Calculated properties

Crystal  Symmetry  Method  Computed energy band gap [eV]
orthorhombic SrCaRhP  Amm2  HSE06  0.0
orthorhombic LiNiN  Pmc21  HSE06  2.2